DFT results

NiAu [R-3m] / AM05 / computed band gap 0.00 eV